Pt$_9$Ti$_2$Y (P4/mmm)
functional: DFT-r2SCAN
formation energy: -0.98 eV/atom

AsHgSbSn$_3$ (P2$_1$/m)
functional: r²SCAN+rVV10
formation energy: 0.03 eV/atom

AlCa$_4$In (C2/c)
functional: DFT-r2SCAN
formation energy: -0.30 eV/atom

Ba$_2$IKO$_6$ (R$\bar{3}$)
functional: DFT-r2SCAN
formation energy: -1.94 eV/atom

AlF$_6$InMn (P312)
functional: r²SCAN+U
formation energy: -3.08 eV/atom

Al$_5$CaNiPd (Imm2)
functional: DFT-r2SCAN
formation energy: -0.57 eV/atom

BaCuMnSe$_3$ (Cmcm)
functional: DFT-r2SCAN
formation energy: -1.15 eV/atom

Rb3YNp2S6 (C2/m)
functional: r²SCAN+rVV10
formation energy: -2.01 eV/atom

Au$_2$K$_2$NpTe$_4$ (C2/m)
functional: r²SCAN+rVV10
formation energy: -0.87 eV/atom

TlErS2 (R-3m)
functional: r²SCAN+rVV10
formation energy: -1.74 eV/atom

Sr2CuWO6 (I4/mmm)
functional: r²SCAN+U
formation energy: -2.49 eV/atom

CuHfIrTi (F$\bar{4}$3m)
functional: DFT-r2SCAN
formation energy: -0.55 eV/atom

O$_{25}$PV$_9$ (I$\bar{4}$)
functional: DFT-r2SCAN
formation energy: -2.41 eV/atom

VNi3Ir (Cm)
functional: DFT-r2SCAN
formation energy: -0.21 eV/atom

Fe$_{10}$O$_{11}$ (P$\bar{1}$)
functional: r²SCAN+U
formation energy: -1.47 eV/atom

C$_3$H$_2$N$_6$O$_2$ (P2$_1$2$_1$2$_1$)
functional: r²SCAN+rVV10
formation energy: 0.18 eV/atom

RbTi2Cl8 (P-1)
functional: r²SCAN+U+rVV10
formation energy: -1.80 eV/atom

CaCl$_6$RbRu (P312)
functional: r²SCAN+rVV10
formation energy: -1.78 eV/atom

C8H14O12Zn (P-1)
functional: r²SCAN+rVV10
formation energy: -0.87 eV/atom

Cr3VTe8 (P-1)
functional: r²SCAN+rVV10
formation energy: -0.37 eV/atom

CsKSe$_2$SiTe (P$\bar{1}$)
functional: r²SCAN+rVV10
formation energy: -1.03 eV/atom

AgC$_2$N$_2$H$_4$S (P$\bar{1}$)
functional: r²SCAN+rVV10
formation energy: -0.06 eV/atom

Al$_4$Pd$_2$Sc$_5$ (Pbam)
functional: DFT-r2SCAN
formation energy: -0.69 eV/atom

GaIn$_4$ (P$\bar{1}$)
functional: DFT-r2SCAN
formation energy: 0.04 eV/atom